Simulation summary

Q: What does isotropic Eliashberg theory in r2SCAN give for Ti3CdC2 MAX phase?
A: The isotropic Eliashberg T_c (r2SCAN, SOC-corrected where applicable) is 0.0 K.

Task: estimate the isotropic Eliashberg theory in PBEsol result for La2ZnBi4 (No. 115).
Answer: isotropic Eliashberg T_c 0.0 K

Q: What does HSE06 give for calcium ferrate(VI) (No. 88)?
A: The calculated energy band gap is 2.9 eV.

Q: What does Boltzmann equation in the hybrid HSE06, with Zn's mass set to 200.6 give for ordered Mg0.75Zn0.25Te (No. 215) (temperature: 300, grain: 20, mass of: Zn, mass: 200.6)?
A: The average lattice thermal conductivity at 300 K for a grain size of 20 nm (BTE, HSE06, atomic mass of one element changed) is 1.56 W m-1 K-1.

Task: estimate the r2SCAN+rVV10 result for BaCaBi (No. 129).
Answer: crystallographic density D_x 5.53 g/cm^3, energy above the convex hull of competing phases 70 meV per atom, E_coh per atom 3.31 eV per atom and DOS(E_F) 0.33 per eV per atom

Task: estimate the r2SCAN, with a core hole result for Hf3Co4Zn (R-3m).
Answer: average Co 2p3/2 binding energy (core-hole method) 778.21 eV and largest Co 2p3/2 core-level shift between any two sites 0.24 eV

Q: What does vdW-DF3-opt2 give for β-Zr2N2S?
A: The crystallographic density D_x is 5.58 g/cm^3 and the energy above the convex hull of competing phases is -175 meV per atom.

Q: What does r2SCAN give for TiW (Fd-3m)?
A: The cell volume per atom is 16 A^3/atom.

Task: estimate the Boltzmann equation in the hybrid HSE06, with Sn's mass set to 47.9 result for ZnSnNb2O8 (No. 15) (temperature: 300, grain: 20, mass of: Sn, mass: 47.9).
Answer: average lattice thermal conductivity at 300 K from the Boltzmann transport equation (HSE06, mass of one element changed) 4.41 W m-1 K-1, phonon thermal conductivity κ_ph in the best heat-conducting direction at 300 K from HSE06 Boltzmann transport, with the mass of one atomic species altered 5.76 W m-1 K-1, HSE06 Boltzmann-transport lattice thermal conductivity κ_l along the poorest-conducting direction at 300 K after mass substitution on one element 3.22 W m-1 K-1, HSE06 BTE anisotropy factor of κ_lat (max/min over directions) at T = 300 K with the mass of one atomic species changed 1.79, mean lattice thermal conductivity κ_l at 300 K from HSE06 Boltzmann transport, with all elements monoisotopic and one assigned a different mass 4.43 W m-1 K-1 and phonon ⟨Γ/ω⟩ at 300 K (HSE06, BTE, modified mass for one element) 2.27 %

Q: What does r2SCAN give for BeGeP2 (I-42d)?
A: The a-axis lattice thermal conductivity at 300 K (r2SCAN, phonon BTE) is 66.40 W m-1 K-1, the component of the lattice thermal conductivity tensor along b at 300 K (DFT-r2SCAN, BTE) is 66.40 W m-1 K-1, the lattice thermal conductivity κ_L in the c direction at 300 K from the phonon BTE with the r2SCAN functional is 69.90 W m-1 K-1, the mean free path above which phonons carry half of the heat at 300 K (Boltzmann transport, r²SCAN) is 523.5 nm, the average lattice thermal conductivity κ_L at 300 K without isotope scattering (Boltzmann transport equation, r2SCAN) is 80.68 W m-1 K-1 and the fractional four-phonon contribution to the inverse lifetime of heat-carrying phonons at 300 K from Boltzmann transport theory at the r2SCAN level is 5.4 %.

Task: estimate the HSE06 result for ilmenite cadmium metastannate.
Answer: calculated minimum direct band gap 2.87 eV
Measurements on it find a band gap of 3.07 eV (ilmenite).

Task: estimate the r2SCAN+rVV10 result for bismuth oxysulfide (No. 58).
Answer: cell volume per atom 18 A^3/atom